Q: What does DFT-PBE give for zinc-blende GaBi [No. 216]?
A: The Poisson's ratio from the Hill-averaged bulk and shear moduli is 0.264, the vL (polycrystal) is 3.031 km/s, the polycrystalline transverse sound velocity is 1.717 km/s and the ΘD (elastic) is 175.6 K.

Task: estimate the PET-OMat-S (machine-learned potential) result for Li4NbO4 [No. 87] (+1% biaxial strain in the (001) plane).
Answer: E_strain 0.736 meV/atom and average in-plane stress (tensile positive) 0.951 GPa

Q: What does SevenNet-0 (machine-learned potential) give for MnFePtNi9 [No. 99]?
A: The volume is 11.4 Å3/atom.

Experiment gives PbTiO3 (P4mm) a formation enthalpy of -286.5 kcal/mol (distorted CaTiO3 type, 298 K).
Task: estimate the DFT (LDA) result for tetragonal PbTiO3 [P4mm].
Answer: formation energy from the elements -2.59 eV/atom

Task: estimate the DFT-PBE result for NiRhAl2 [No. 123].
Answer: computed VBM–CBM gap 0.00 eV

Q: What does DFT-r2SCAN give for hexagonal YAlO3 [No. 194] (-0.8% uniaxial strain along [1-100])?
A: The harmonic average of the effective mass of holes over crystal directions is 1.230 m_0, the E_strain is 0.471 meV/atom and the longitudinal stress in uniaxial tension (+) or compression (−) is -1.433 GPa.

Task: estimate the SevenNet-l3i5+D3(BJ) (machine-learned potential) result for MoW3S8 [R3m] (-0.75% biaxial strain in the (0001) plane).
Answer: E_strain 1.743 meV/atom and average in-plane stress (tensile positive) -2.187 GPa

Task: estimate the PET-MAD-S 1.6 (machine-learned potential) result for Na4BN2Cl [No. 123] (remark: without LO-TO splitting).
Answer: highest-frequency Γ mode without LO–TO splitting 1696 cm-1